Calculated properties

- alpha-quartz GeO2 (space group P3121), Al on Ge's site next to Si on Ge's site, charge 0, spin 1/2, about C1 symmetry, nucleus: Ge with 4 O at 1.73 to 1.75 Å, 3.72 Å from the atom with the most spin: PBEsol on HSE06 geometries (remark: HSE06, which gave the structure, may spread the hole too far) nuclear quadrupole coupling constant C_Q of ⁷³Ge -11.7 MHz, net spin within the atom's Voronoi cell 0.000 electrons